First-principles data

compound & system & theory & remark & result \\
\hline
H loss from adsorbed Ni(CH$_{2}$CHCH$_{2}$)$_{2}$ to give Ni(CH$_{2}$CHCH$_{2}$)(CH$_{2}$CHCH)* and H* on Al/Ni-terminated NiAl(110) with 12.8 atoms/nm² of predeposited Al & 0.94 nm² surface supercell & r²SCAN+rVV10//rev-vdW-DF2 & the same calculation in rev-vdW-DF2 missed its lab check on clean surfaces' barriers; the surface itself rearranges & activation barrier from the adsorbed reactant 0.96 eV; energy of the transition state relative to the gas-phase reactant -1.09 eV \\
the reaction CHCHCCHCC* → CCHCC* + C2H2* on Ir(100) & - & optB88-vdW//rev-vdW-DF2 & the same calculation in rev-vdW-DF2 missed its lab check & activation barrier from the adsorbed reactant 1.31 eV \\
Rh(100): cyclo[CH(O)CHCHCH$_{2}$CHCH]* → cyclo[CH(O)CHCHCHCHCH]* + H* & - & RPBE//rev-vdW-DF2 & - & activation barrier from the adsorbed reactant 0.64 eV \\
elementary step HCHO* ⟶ HCO* + H* on a Ru(0001) surface precovered with 1,5-cyclooctadiene at 1.3 nm⁻² & 1.59 nm² cell, cod: 1,5-cyclooctadiene & RPBE//rev-vdW-DF2 & - & activation barrier from the adsorbed reactant 0.20 eV; reverse activation barrier from the separately adsorbed products 0.53 eV \\
surface reaction CH$_{2}$C(C)NCCHN_ads → CHC(C)NCCHN_ads + H_ads on CoSi$_{2}$(110), Co/Si termination & - & rev-vdW-DF2 & this method missed its lab check & activation barrier from the adsorbed reactant 0.56 eV \\